| crystal | space group | system | theory | result |
|---|---|---|---|---|
| Zr4IrGa(100) slab | I422, tetragonal | 6.6-Å-thick slab | r2SCAN+SOC | calculated band gap 0.00 eV |
| AuCu3Al2 | C2/c, monoclinic | substitutional Hg on the Au site (HgAu), site fraction 1/8 | r2SCAN+D3(BJ)-ATM | density of states within about 0.4 eV of the Fermi level 0.217 states/eV per atom |